First-principles data

Calculations on the reaction cyclo[C(CH(CH3)2)CH2CH2CH(CH3)CHCH]* → cyclo[C(CH(CH3)2)CH2CH2C(CH3)CHCH]* + H* on Ru(0001) with rev-vdW-DF2 yield a C-H distance in the transition state (breaking bond) of 1.45 Å, a magnitude of the transition state's imaginary frequency (rigid slab) of 723 cm-1, a net Bader charge on the adsorbate in the transition state of -0.28 e and a zero-point correction to the forward barrier of -0.11 eV.
Calculations on HCOOH adsorbed on bare θ-TaN(0001), ending in Ta (coverage 1.12 per nm², reacted: split into CH2O (on Ta) and O (on Ta), 1 C-O bond opened) with r2SCAN+rVV10 (remark: this method missed its lab check; the surface is metastable, as it has a lower form; other products may be lower) yield a reactive adsorption energy from the gas (negative if exothermic) of -5.41 eV.